{"compound": "gaseous La(NMe2)3⁺", "system": "doublet, cation of: tris(dimethylamido)lanthanum", "method": "ωB97X-D3(BJ)", "zero-point energy [eV]": 6.596}
{"compound": "gaseous CoCp(vtms)⁻", "system": "doublet, anion of: (cyclopentadienyl)(vinyltrimethylsilane)cobalt", "method": "ωB97X-D3(BJ)", "zero-point energy [eV]": 6.442}
{"compound": "gaseous PdCl2(cod)⁻", "system": "doublet, rearranged, anion of: dichloro(1,5-cyclooctadiene)palladium", "method": "ωB97X-D3(BJ)", "zero-point energy [eV]": 5.031}
{"compound": "gaseous WOCl4(thf)⁻", "system": "doublet, anion of: tetrachlorooxo(tetrahydrofuran)tungsten", "method": "ωB97X-D3(BJ)", "zero-point energy [eV]": 3.491}
{"compound": "gaseous BMe2(Me-amd)⁺", "system": "doublet, cation of: (N,N'-dimethylacetamidinato)dimethylborane", "method": "ωB97X-D3(BJ)", "zero-point energy [eV]": 5.706}
{"compound": "gaseous Fe(CO)3(PF3)⁻", "system": "doublet, anion of: tricarbonyl(trifluorophosphine)iron", "method": "ωB97X-D3(BJ)", "zero-point energy [eV]": 0.957}
{"compound": "gaseous Pt(C2Me2)(CO)2⁺", "system": "doublet, cation of: (2-butyne)dicarbonylplatinum", "method": "ωB97X-D3(BJ)", "zero-point energy [eV]": 2.759}
{"compound": "gaseous Cu(nacnac)(C2H4)⁻", "system": "doublet, rearranged, anion of: (N,N'-dimethyl-2,4-pentanediiminato)(ethylene)copper", "method": "ωB97X-D3(BJ)", "remark": "the ion is at best metastable", "zero-point energy [eV]": 6.598}
{"compound": "gaseous Y(OH)(OEt)2", "system": "name: diethoxo(hydroxo)yttrium", "method": "ωB97X-D3(BJ)", "zero-point energy [eV]": 4.141}
{"compound": "gaseous RhCp(vtms)", "system": "name: (cyclopentadienyl)(vinyltrimethylsilane)rhodium", "method": "ωB97X-D3(BJ)", "zero-point energy [eV]": 6.567}
{"compound": "gaseous SeH(NHtBu)⁻", "system": "doublet, in loosely held pieces, anion of: (tert-butylamido)hydridoselenium", "method": "ωB97X-D3(BJ)", "zero-point energy [eV]": 3.851}
{"compound": "gaseous Sb(OH)(OiPr)2⁻", "system": "doublet, anion of: hydroxodiisopropoxoantimony", "method": "ωB97X-D3(BJ)", "zero-point energy [eV]": 5.664}
{"compound": "gaseous CrCp(NH2)", "system": "name: amido(cyclopentadienyl)chromium", "method": "ωB97X-D3(BJ)", "zero-point energy [eV]": 2.954}
{"compound": "gaseous Mn(NH2)(CO)3⁻", "system": "doublet, anion of: amidotricarbonylmanganese", "method": "ωB97X-D3(BJ)", "zero-point energy [eV]": 1.346}
{"compound": "gaseous ZrF4(PH3)⁻", "system": "doublet, in loosely held pieces, anion of: tetrafluoro(phosphine)zirconium", "method": "ωB97X-D3(BJ)", "zero-point energy [eV]": 0.883}
{"compound": "gaseous La(SiMe3)Cl2⁻", "system": "doublet, rearranged, anion of: dichloro(trimethylsilyl)lanthanum", "method": "ωB97X-D3(BJ)", "zero-point energy [eV]": 3.050}
{"compound": "gaseous Fe(CO)3(NCMe)⁻", "system": "doublet, rearranged, anion of: (acetonitrile)tricarbonyliron", "method": "ωB97X-D3(BJ)", "zero-point energy [eV]": 1.939}